tetragonal LiMnAsO4 (I-4) by PBEsol → magnetization M 0.71 Bohr magnetons per atom
cubic CoCu (Pm-3m), external pressure of 10 GPa by LDA → magnetization M 0.70 Bohr magnetons per atom
orthorhombic Li2CaV2O7 (Cmcm) by PBE+U → magnetization M 0.00 Bohr magnetons per atom
trigonal K4V5O12 (P-3m1) by r2SCAN → magnetization M 0.24 Bohr magnetons per atom